{"formula": "a free-standing (111) film of 8 cation layers cut from monoclinic (P21/c) HfO2", "case": "bare", "xc": "one-shot HSE06 on r2SCAN+rVV10 orbitals and geometries", "remark": "this method missed its lab check; the k-mesh can miss a band edge", "ionization energy (IE) from the bulk VBM to the mean vacuum level of the two faces [eV]": 8.13}
{"formula": "freestanding (001)-oriented tetragonal Hf0.5Zr0.5O2 (P42/nmc) thin film with a thickness of 6 cation layers", "case": "orientation given in the axes of a 3.6 × 3.6 × 5.2 Å cell, Hf planes alternating with Zr planes, 2 HCl per surface, in-plane cell area 26 Å²", "xc": "HSE06 on r2SCAN+rVV10 geometries", "remark": "this method missed its lab check; sensitive to the arrangement of H; the k-mesh can miss a band edge", "ionization energy (IE) from the bulk VBM to the mean vacuum level of the two faces [eV]": 9.97}
{"formula": "a free-standing (110) film of 8 cation layers cut from polar orthorhombic (Pca21) ZrO2", "case": "polar axis c, with 1 × (O replaced by NH) on each face per 37 Å² cell", "xc": "r2SCAN+rVV10", "remark": "the same calculation in HSE06 missed its lab check; sensitive to the arrangement of H; the k-mesh can miss a band edge", "ionization energy (IE) from the bulk VBM to the mean vacuum level of the two faces [eV]": 6.02}